With HSE, we obtain for BaZnSi (P6_3/mmc) a density of states N(E) averaged over approximately EF ± 0.2 eV of 0.162 states/eV per atom.
With r²SCAN+SOC, we obtain for Ca6AuAg (I4/mmm) a density of states N(E) averaged over approximately EF ± 0.4 eV of 0.827 states/eV per atom.
With r²SCAN, we obtain for the (11-20) face of NaHgF3 (R3c) (8.8 Å slab) a specific surface energy of 0.35 J m-2.
Calculations on BaBiSbB2O7 (R3) with r²SCAN+D3(BJ) yield a harmonic mean of the directional hole effective masses of 1.226 m_0.
With GGA-PBEsol, we obtain for Ti3Ir2Zn3 (P-62m) a bulk elastic modulus of 154 GPa.
Calculations on RuPd7Pt (Imm2) with PET-OMat-S (machine-learned potential) yield a shear modulus (VRH average) of 56.77 GPa, a Hill Young's modulus EH of 152.8 GPa, a highest Gamma-point phonon wavenumber of the calculated cell of 194.8 cm⁻¹, a ΔE_mix vs. I4/mmm RuPt8 and I4/mmm RuPd8 of -5.211 meV per atom, a Hill-averaged Poisson ratio of 0.345 and an aggregate compressional wave velocity VP of 4.354 km s⁻¹.
With HSE, we obtain for Ru substituting for Mg in MgC2 (P42/mnm) (1 in 16) a computed largest eigenvalue gap in the neighborhood of the Fermi level of 2.904 eV and a computed HOMO-LUMO gap of 2.904 eV.
With r²SCAN, we obtain for bromine at the selenium position (Br(Se)) in SnSe (I4/mmm) (1/18 substitution) a computed HOMO-LUMO gap of 0.000 eV.
With r²SCAN, we obtain for manganese at the nickel position (Mn(Ni)) (site 1 of 2) in RhNi3Al4 (P4/mmm) (1/12 substitution) a substitutional energy of 1.20 eV.
With r²SCAN, we obtain for In substituting for Sn (site 1 of 2) in LaRh4Sn6 (I-42m) (1 in 18) a lattice constant a of 7.016 Å, a lattice parameter c of 9.638 Å, an average distance from the impurity site to the 4 nearest atoms of 2.723 Å and a relative change in volume per atom of -0.052 %.
Calculations on La2Rh2Pd (P4/mbm) with HISS yield a density of states N(E) averaged over approximately EF ± 0.2 eV of 0.296 states/eV per atom.
With GGA-PBEsol, we obtain for ordered Sr0.5Ca1.5AuO2Cl (Pm) an average ε∞ of 4.156 and an orientationally averaged refractive index in the long-wavelength limit of 2.039.